First-principles data

bare (10-10) facet of hexagonal wurtzite ZnO, surface O atom (bonded to 4 Zn; 0.1 Å below the adsorbate-free surface's top heavy atom) beside reacted NF3 (split into FN (on O) and 2 × F (on Zn)), coverage = 0.75/nm2 | PBEsol ΔSCF on r2SCAN+rVV10 geometries (remark: its lab check passed, but had no case like this; other products may be lower) | core-level O 1s binding energy (from the vacuum level of the adsorbate-free surface, calibrated to one measured line): 535.24 eV | core-level O 1s binding-energy shift (relative to the substrate's own line): -0.38 eV
bare Pt(111), O atom (in O2; bonded to O, and to Pt of the surface) of reacted O3 (split into O2 (on Pt) and O (on Pt)), coverage 0.94 per nm² | PBEsol ΔSCF on r2SCAN+rVV10 geometries (remark: other products may be lower) | core-level O 1s binding energy (from the Fermi level, calibrated to one measured line): 530.84 eV
clean RuAl(110) surface, O atom (bonded to C, and to Ru of the surface; one of 2 alike) of intact adsorbed dicobalt hexacarbonyl tert-butylacetylene, coverage = 1.00/nm2 | PBEsol ΔSCF on r2SCAN+rVV10 geometries (remark: its lab check passed, but had no case like this; partly dissociated, with a bond stretched by over 18%; at best metastable, as a reacted form is lower) | core-level O 1s binding energy (from the Fermi level, calibrated to one measured line): 530.97 eV
(100) surface of Si0.5Ge0.5 with each dimer capped by OH at silicon and H at germanium, the groups alternating sides along the row, O atom (in O3Ru; bonded to Ru, and to Si of the surface) of reacted RuO4 (split into O2Ru (on Ge and Si), O (on Si) and O (on Ge and Si)), coverage = 0.82/nm2 | PBEsol ΔSCF on r2SCAN+rVV10 geometries (remark: its lab check passed, but had no case like this; one random arrangement of the alloy; other products may be lower; less sure, as electrons probably drifted into a level that the hole pulls down) | core-level O 1s binding energy (from the vacuum level of the adsorbate-free surface, calibrated to one measured line): 535.02 eV
bare amorphous HfO2 substrate, surface O atom (bonded to 2 Hf, and to Si of the adsorbate; 0.4 Å below the adsorbate-free surface's top heavy atom) beside reacted SiMe3Cl (split into C3H9Si (on O) and Cl (on Hf)), coverage = 0.84/nm2 | HSE06 ΔSCF on r2SCAN+rVV10 geometries (remark: its lab check passed, but had no case like this; one small patch, and a learned potential made the glass; other products may be lower) | core-level O 1s binding energy (from the vacuum level of the adsorbate-free surface, calibrated to one measured line): 536.23 eV | core-level O 1s binding-energy shift (relative to the substrate's own line): 0.61 eV
pristine bixbyite-type In2O3(111), O atom (bonded to H and C; donating an H bond to O) of intact adsorbed acetic acid, coverage = 0.56/nm2 | PBEsol ΔSCF on r2SCAN+rVV10 geometries (remark: at best metastable, as a reacted form is lower) | core-level O 1s binding energy (from the vacuum level of the adsorbate-free surface, calibrated to one measured line): 537.08 eV | core-level O 1s binding-energy shift (relative to the substrate's own line): 1.98 eV
α-cristobalite SiO2(101) slab with single (Q3) silanols at a coverage of 4.9 nm⁻², O atom (in C4H13N2O3Si; bonded to O and Si) of the adsorbed product of the step O-SiH(NMe2)2* + O3 → O-Si(NMe2)2(OOOH)* (earlier: SiH(NMe2)3 binds at O-H and loses NMe2 as HNMe2), coverage = 0.61/nm2 | r2SCAN ΔSCF on r2SCAN+rVV10 geometries (remark: its lab check passed, but had no case like this; the product may have lower forms; less sure, as electrons probably drifted into a level that the hole pulls down) | core-level O 1s binding energy (from the vacuum level of the adsorbate-free surface, calibrated to one measured line): 538.52 eV | core-level O 1s binding-energy shift (relative to the substrate's own line): 0.55 eV | final-state (screening) part of the O 1s shift (relative to the substrate's own line): -0.60 eV
hydroxylated rutile SnO2(110), 4.7 OH_t and 4.7 OH_b per nm², surface O atom (bonded to H and Sn, and to Zn of the adsorbate; donating an H bond to O; 0.1 Å above the adsorbate-free surface's top heavy atom) beside the adsorbed product of the step O-ZnEt* + H2O → O-Zn(OH)* + C2H6 (earlier: ZnEt2 binds at O-H and loses Et as C2H6), coverage = 0.78/nm2 | PBEsol ΔSCF on r2SCAN+rVV10 geometries (remark: its lab check passed, but had no case like this; the product may have lower forms) | core-level O 1s binding energy (from the vacuum level of the adsorbate-free surface, calibrated to one measured line): 537.02 eV | core-level O 1s binding-energy shift (relative to the substrate's own line): 1.08 eV
hydroxylated m-ZrO2(-111) with 2.3 terminal OH, 2.3 bridging OH and 2.3 H2O per nm², surface O atom (bonded to H and Zr, and to Zn of the adsorbate; 0.3 Å below the adsorbate-free surface's top heavy atom) beside the adsorbed product of the step O-H* + ZnEt2 → O-ZnEt* + C2H6, coverage = 0.75/nm2 | PBEsol ΔSCF on r2SCAN+rVV10 geometries (remark: its lab check passed, but had no case like this; the product may have lower forms) | core-level O 1s binding energy (from the vacuum level of the adsorbate-free surface, calibrated to one measured line): 536.23 eV | core-level O 1s binding-energy shift (relative to the substrate's own line): 1.57 eV
amorphous InGaZnO4 with 6.9 OH per nm², surface O atom (bonded to Ga, and to W of the adsorbate; 0.5 Å below the adsorbate-free surface's top heavy atom) beside the adsorbed product of the step O-H* + O-W(NtBu)2(NMe2)* → (O)2W(NtBu)2* + HNMe2 (earlier: W(NtBu)2(NMe2)2 binds at O-H and loses NMe2 as HNMe2), coverage 0.86 per nm² | HSE06 ΔSCF on r2SCAN+rVV10 geometries (remark: its lab check passed, but had no case like this; one small patch, and a learned potential made the glass; the surface is metastable, as it has a lower form; the product may have lower forms) | core-level O 1s binding energy (from the vacuum level of the adsorbate-free surface, calibrated to one measured line): 535.51 eV | core-level O 1s binding-energy shift (relative to the substrate's own line): 0.97 eV
2×1-reconstructed Si(100) slab with both atoms of every dimer singly H-terminated, O atom (in C6H14O3V; bonded to V) of the adsorbed product of the step Si-H* + VO(OiPr)3 → Si-VO(OiPr)2* + iPrOH, coverage = 0.85/nm2 | r2SCAN ΔSCF on r2SCAN+rVV10 geometries (remark: its lab check passed, but had no case like this; the product may have lower forms; less sure, as electrons probably drifted into a level that the hole pulls down) | core-level O 1s binding energy (from the vacuum level of the adsorbate-free surface, calibrated to one measured line): 535.11 eV
clean Pd(111) surface, O atom (in OH; bonded to H, and to 3 Pd of the surface) of the adsorbed product of the step H2O → OH* + H* (H2O dissociates at a bond to H), coverage = 0.95/nm2 | r2SCAN ΔSCF on r2SCAN+rVV10 geometries (remark: the product may have lower forms) | core-level O 1s binding energy (from the Fermi level, calibrated to one measured line): 530.51 eV
orthorhombic Hf0.5Zr0.5O2 sandwiched between two TiN(111) electrodes with 5.6 extra O/nm², O atom (bonded to 2 Hf at 1.99 to 2.21 Å and 2 Zr at 2.12 to 2.65 Å; 2.7 Å from the defect's centre; 4.0 Å into the orthorhombic Hf0.5Zr0.5O2 from the electrode's outer plane that the polarization points towards) at H on O's site (1.9 Å into the orthorhombic Hf0.5Zr0.5O2 from the electrode's outer plane that the polarization points towards) in a stack | r2SCAN ΔSCF (remark: atoms' shifts narrowly missed their lab check; one small model of the interface; the oxide has a head-to-head domain wall; the oxide's binding energies are probably too high) | core-level O 1s binding energy (from the Fermi level, calibrated to one measured line): 531.27 eV
(0001) surface of ruthenium with every fcc hollow occupied by one hydrogen atom, O atom (in a molecule with no bond to the surface; bonded to C) of intact adsorbed benzaldehyde, coverage = 0.99/nm2 | r2SCAN ΔSCF on r2SCAN+rVV10 geometries (remark: its lab check passed, but had no case like this; a charge-transfer final state, so the main line may lie higher) | core-level O 1s binding energy (from the Fermi level, calibrated to one measured line): 530.59 eV
AlN(10-10), with one NH2 on each top Al and one H on each top N, O atom (in C5H7O2, which has no bond to the surface; bonded to C; accepting 3 H bonds from N; one of 2 alike) of reacted acetylacetone (enol) (split into C5H7O2 (with no bond to the surface) and H (on N)), coverage 1.08 per nm² | HSE06 ΔSCF on r2SCAN+rVV10 geometries (remark: its lab check passed, but had no case like this; other products may be lower) | core-level O 1s binding energy (from the vacuum level of the adsorbate-free surface, calibrated to one measured line): 534.83 eV
clean GaN(10-10) surface, O atom (bonded to O, and to N of the surface) of intact adsorbed O2, coverage = 1.01/nm2 | PBEsol ΔSCF on r2SCAN+rVV10 geometries (remark: its lab check passed, but had no case like this; less sure, as electrons probably drifted into a level that the hole pulls down) | core-level O 1s binding energy (from the vacuum level of the adsorbate-free surface, calibrated to one measured line): 538.17 eV
TiN(001)/m-ZrO2(010)/TiN(001) stack, added O atom (bonded to 5 Ti at 2.09 to 2.33 Å; in the electrode's outer plane) at O on N's site (in the electrode's outer plane) in a stack | PBEsol ΔSCF on r2SCAN geometries (remark: atoms' shifts narrowly missed their lab check; one small model of the interface; the stack has a lower, rebuilt form; the stack's own moments are left out; the oxide's binding energies are probably too high) | core-level O 1s binding energy (from the Fermi level, calibrated to one measured line): 530.76 eV
W(001)/o-Hf0.5Zr0.5O2/W(001) capacitor with an excess of 6.0 O/nm², O atom (bonded to 1 Al at 1.84 Å, 2 Zr at 2.12 to 2.29 Å and 1 W at 2.31 Å; bonded to the added Al; 1.4 Å outside the electrode's outer plane that the polarization points towards) at Al on W's site (0.6 Å outside the electrode's outer plane that the polarization points towards) in a stack | r2SCAN ΔSCF (remark: atoms' shifts narrowly missed their lab check; one small model of the interface; the stack has a lower, rebuilt form; the oxide's binding energies are probably too high) | core-level O 1s binding energy (from the Fermi level, calibrated to one measured line): 530.66 eV
anatase TiO2(001) hydroxylated to 4.7 terminal OH groups/nm², O atom (in C2H4O; bonded to C, and to Ti of the surface) of reacted MeCHO (turned into C2H5O2 (with OH from the slab, on Ti)), coverage = 0.78/nm2 | PBEsol ΔSCF on r2SCAN+rVV10 geometries (remark: the real surface's full reconstruction is left out; other products may be lower) | core-level O 1s binding energy (from the vacuum level of the adsorbate-free surface, calibrated to one measured line): 536.58 eV | core-level O 1s binding-energy shift (relative to the substrate's own line): 0.90 eV
bare Ge(100) in the p(2×2) buckled-dimer reconstruction, O atom (bonded to C, and to Ge of the surface; accepting an H bond from O) of intact adsorbed hexafluoroacetylacetone (enol), coverage = 0.78/nm2 | HSE06 ΔSCF on r2SCAN+rVV10 geometries (remark: its lab check passed, but had no case like this) | core-level O 1s binding energy (from the vacuum level of the adsorbate-free surface, calibrated to one measured line): 536.47 eV
W(110)-(2×1)-O (θ = 1/2, 3-fold hollow sites), surface O atom (bonded to 2 W, and to Hf of the adsorbate; 0.5 Å above the adsorbate-free surface's top heavy atom) beside the adsorbed product of the step HfCl4 → HfCl3* + Cl*, coverage = 0.88/nm2 | RPBE ΔSCF on r2SCAN+rVV10 geometries (remark: its lab check passed, but had no case like this; the product may have lower forms) | core-level O 1s binding energy (from the Fermi level, calibrated to one measured line): 530.75 eV
(10-10)-oriented β-Si3N4 with surface concentrations of 4.5 × 10¹⁴ NH2/cm² and 4.5 × 10¹⁴ NH/cm², O atom (in O2; bonded to O, and to Si of the surface; accepting an H bond from N) of reacted O3 (split into H2NO (with NH2 from the slab, with no bond to the surface) and O2 (on Si)), coverage = 0.76/nm2 | PBEsol ΔSCF on r2SCAN+rVV10 geometries (remark: its lab check passed, but had no case like this; other products may be lower; less sure, as electrons probably drifted into a level that the hole pulls down) | core-level O 1s binding energy (from the vacuum level of the adsorbate-free surface, calibrated to one measured line): 536.99 eV
clean Ta(110) surface, O atom (bonded to H and C, and to 2 Ta of the surface) of intact adsorbed EtOH, coverage = 0.81/nm2 | RPBE ΔSCF on r2SCAN+rVV10 geometries (remark: at best metastable, as a reacted form is lower) | core-level O 1s binding energy (from the Fermi level, calibrated to one measured line): 533.72 eV
hydroxylated α-Al2O3(0001) termination with 15.3 μ-OH/nm², surface O atom (bonded to H and 2 Al, and to Al of the adsorbate; donating 2 H bonds to O; 0.1 Å below the adsorbate-free surface's top heavy atom) beside the adsorbed product of the step O-AlMe(OiPr)* + O3 → O-AlMe(OCMe2-OOOH)* (earlier: AlMe2(OiPr) monomer binds at O-H and loses Me as CH4), coverage = 0.73/nm2 | HSE06 ΔSCF on r2SCAN+rVV10 geometries (remark: its lab check passed, but had no case like this; the product may have lower forms) | core-level O 1s binding energy (from the vacuum level of the adsorbate-free surface, calibrated to one measured line): 535.82 eV | core-level O 1s binding-energy shift (relative to the substrate's own line): 1.66 eV